First-principles data

| Formula | Space group | Case | Functional | Remark | Result |
|---|---|---|---|---|---|
| RuO2 | P42/mnm | (100) surface, 6.7 Å film | PBEsol | - | density of states within about 0.2 eV of the Fermi level 0.691 states/eV per atom |
| (100) Ni3Fe surface | #139 | d_slab = 7.1 Å | PBE | - | density of states within about 0.2 eV of the Fermi level 1.181 states/eV per atom; spin polarisation near the Fermi level -66.16 %; largest spin moment on one atom 3.032 μB |
| Si2SnGe | #123 | - | r2SCAN | doubtful | density of states within about 0.2 eV of the Fermi level 0.489 states/eV per atom; mean Fermi velocity 10.98 10⁵ m/s |
| AuCu3-type YSn3 | Pm-3m | (111) surface, 10.7 Å film | PBEsol | doubtful | density of states within about 0.2 eV of the Fermi level 0.469 states/eV per atom |
| PtNiAl3 | P3m1 | - | r²SCAN+rVV10 | - | density of states within about 0.2 eV of the Fermi level 0.191 states/eV per atom; shear modulus (Hill average) 89.49 GPa; Young's modulus (Hill average) 225.7 GPa; elastic constant C11 258.9 GPa; elastic constant C12 101.4 GPa; elastic constant C13 94.04 GPa |
| CrCoCu | #44 | - | PBEsol | - | density of states within about 0.2 eV of the Fermi level 0.961 states/eV per atom; mean Fermi velocity 2.452 10⁵ m/s |
| Pt3Se4Te2 | #156 | two-dimensional crystal, 2 layers thick | vdW-DF-cx | - | density of states within about 0.2 eV of the Fermi level 0.302 states/eV per atom |
| titanium monosilicide (TiSi) | #65 | (010) surface, d_slab = 10.5 Å | r2SCAN | - | density of states within about 0.2 eV of the Fermi level 0.642 states/eV per atom |